compound & case & method & remark & result \\
\hline
amorphous SiO2 with 4.1 OH per nm² & reaction O-[C3H9Si]* + AlCl3 → O-AlCl2* + [C3H9Si]Cl at a full inhibitor layer of (dimethylamino)trimethylsilane (bound by SiMe3(NMe2) + H* → SiC3H9* + C2H7N; 2.8 per nm²), less one molecule per cell,, 1.45 nm² cell, gas at 10 Pa & transition-state theory on optB88-vdW//r2SCAN+rVV10 & not checked against measurements; one patch of a glass that a learned potential made; the slab has a lower form; with estimated vibrations & log10 of the first-order rate constant for reaction of the adsorbed species, in s⁻¹, at 250 °C -1.9 \\
Cu (111), bare & reaction [C2H3O2]* + MoCl5 → Cl* + [C2H3O2]MoCl4* at a full inhibitor layer of acetic acid (bound by AcOH → C2H3O2* + ½ H2; 6.7 per nm²), less one molecule per cell,, 1.48 nm² cell, gas at 10 Pa & transition-state theory on rev-vdW-DF2//r2SCAN+rVV10 & not checked against measurements; from a constrained structure, not a true saddle; the adsorbed precursor is ionized, so this holds only at about one per cell; the rate leaves out the wait in a deeper state, so may be far too fast; the top may be a constrained point on the way into the layer; with estimated vibrations & log10 of the first-order rate constant for reaction of the adsorbed species, in s⁻¹, at 400 °C 7.0 \\
bare Mo(110) & reaction MoO2Cl2 → MoO2Cl* + Cl* at a full inhibitor layer of methanethiol (bound by MeSH → CH3S* + ½ H2; 7.8 per nm²), 1.54 nm² cell, gas at 10 Pa & transition-state theory on optB88-vdW//r2SCAN+rVV10 & not checked against measurements; an inhibitor lifts off the surface, over an unknown barrier; an unconfirmed saddle; includes a rearrangement of the surface; the adsorbed precursor is ionized, so this holds only at about one per cell; the inhibitors move aside, over an unknown barrier; with estimated vibrations & log10 of the first-order rate constant for reaction of the adsorbed species, in s⁻¹, at 400 °C 5.3 \\
hydroxylated (-111) surface of monoclinic ZrO2, with 4.5 bridging OH groups per nm² & reaction O-H* + Hf(NMe2)4 → O-Hf(NMe2)3* + HNMe2 (Hf(NMe2)4 = tetrakis(dimethylamido)hafnium) at a full inhibitor layer of butanal (bound by butanal + H* → C4H9O*; 3.0 per nm²), 1.33 nm² cell, gas at 10 Pa & transition-state theory on ωB97M-V//r2SCAN+rVV10 & not checked against measurements; an unconfirmed saddle; with estimated vibrations & log10 of the first-order rate constant for reaction of the adsorbed species, in s⁻¹, at 250 °C -2.2 \\